Calculated properties

(10-10)-oriented Ru5W surface [P-62m], 12.2 Å slab / HSE06 / workfunction: 4.4 eV
Sn2Co, (100) surface slab, thickness ≈ 13 Å / HSE06 / workfunction: 4.4 eV
(100)-oriented NiCo3Mn4 surface [I4/mmm], 8.0 Å slab / HSE06 / workfunction: 4.0 eV
SnW2TaS8, neutral S-site vacancy (V(S)) (next to 1 Ta and 2 W) in a sheet, 36-site supercell / optPBE-vdW / workfunction: 6.0 eV
(110)-oriented AuPd2Hf2 surface [Cmcm], 9.3 Å slab / optB88-vdW / workfunction: 3.6 eV
(001)-oriented Nb2Hf2C3 surface [C2/m], 16.0 Å slab / HSE06 / workfunction: 3.6 eV
(100)-oriented ScYSb surface [P4/nmm], 8.6 Å slab / LDA / workfunction: 3.7 eV
NaCrF6 [Fm-3m], (001) surface, 8.1 Å film / PBEsol+SOC / workfunction: 7.4 eV
(110)-oriented IrZrScMg surface [F-43m], 9.4 Å slab / HSE06 / workfunction: 3.9 eV
(001)-oriented Ga6Co5Mn surface [Immm], 6.0 Å slab / PBEsol / workfunction: 4.8 eV
NiPdP, (100) surface slab, film thickness ~14 Å, plane indexed on the ordered lattice, Mn replacing the outermost Ni atoms / HSE06 / workfunction: 4.5 eV
LaCu2SnSb, (110) film, about 9 Å thick ({100} on the underlying tetragonal axes) / optPBE-vdW / workfunction: 4.0 eV